First-principles data

r2SCAN meta-GGA gives monoclinic BaZnAs₂O₇ [P2₁/c] a Bader partial charge averaged over Ba sites of 1.69 e, a Bader partial charge averaged over Zn sites of 1.41 e, a Bader partial charge averaged over As sites of 2.82 e and a Bader partial charge averaged over O sites of -1.25 e.

r2SCAN meta-GGA predicts that hexagonal Mg₅Pt [P6̄2m] has a hyperbolic window width of 0.00 eV and a mean imaginary part of the interband dielectric function from 800 to 2500 nm of 30.

r2SCAN+U predicts that monoclinic Y₂NiCoO₆ [P2₁/c] has a per-atom electron population of the occupied Y(4d) states of 1.2, a band center ε_4d − E_VBM of occupied Y states of -3.37 eV, a per-atom electron population of the occupied Ni(3d) states of 8.2, a band center ε_3d − E_VBM of occupied Ni states of -3.05 eV, a per-atom electron population of the occupied Co(3d) states of 6.9 and a band center ε_3d − E_VBM of occupied Co states of -3.84 eV.

r2SCAN+rVV10 gives monoclinic C₁₂H₈Cl₂N₂Pb [C2/c] a Bader partial charge averaged over N sites of -1.34 e, a Bader partial charge averaged over H sites of 0.11 e, a Bader partial charge averaged over Pb sites of 1.31 e, a Bader partial charge averaged over C sites of 0.16 e and a Bader partial charge averaged over Cl sites of -0.73 e.

r2SCAN+U shifted to the HSE06 gap predicts that triclinic NiMn₂SnO₆ [P1] has a RI (long-wavelength limit) of 2.37, an electronic part of the relative permittivity (εel) of 5.60, a n at 589 nm of 2.64, a double refraction at long wavelengths of 0.207, a birefringence at a wavelength of 589 nm of 0.611 and an energy at which direct absorption first reaches 1 per micrometre of 1.82 eV.

r2SCAN+rVV10 predicts that C4H2N4S4 [C2/c] has an avg. Bader vol. (C) of 9.3 Å^3, an avg. Bader vol. (H) of 5.5 Å^3, an avg. Bader vol. (N) of 14.4 Å^3 and an avg. Bader vol. (S) of 22.9 Å^3.

r2SCAN meta-GGA gives orthorhombic MoPd₄Pt₃ [Pmmn] an optical absorption per unit volume of a small spherical particle in water between 400 and 700 nm of 8.3 μm²/μm³ and an optical absorption per unit volume of a small spherical particle in water between 700 and 1350 nm of 2.0 μm²/μm³.

r2SCAN meta-GGA predicts that MnPtCu2 [I-4m2] has an unsigned on-site spin magnetic moment (Mn, w/ SOC) of 3.92 μB.

r2SCAN meta-GGA predicts that orthorhombic BaCuSn₂ [Cmcm] has a Bader partial charge averaged over Ba sites of 1.19 e, a Bader partial charge averaged over Cu sites of -0.40 e and a Bader partial charge averaged over Sn sites of -0.39 e.

r2SCAN meta-GGA predicts that orthorhombic Y₄NiAu₃ [Pmm2] has a reflectivity (450 nm) of 48 %, a reflectivity (550 nm) of 58 %, a reflectivity (633 nm) of 58 % and a reflectivity (650 nm) of 58 %.

r2SCAN meta-GGA predicts that orthorhombic BaLaAu₃ [Cmcm] has a per-atom electron population of the occupied Ba(5p) states of 6.0, a mean energy of the filled barium 5p states measured from the Fermi level of -13.95 eV, a per-atom electron population of the occupied La(5d) states of 2.2, a mean energy of the filled lanthanum 5d states measured from the Fermi level of -2.55 eV, a per-atom electron population of the occupied La(4f) states of 0.2 and a mean energy of the filled lanthanum 4f states measured from the Fermi level of -2.58 eV.

r2SCAN+rVV10 gives tetragonal BaEuI₂F₂ [P4mm] a Bader partial charge averaged over Ba sites of 1.59 e, a Bader partial charge averaged over Eu sites of 1.62 e, a Bader partial charge averaged over I sites of -0.74 e and a Bader partial charge averaged over F sites of -0.86 e.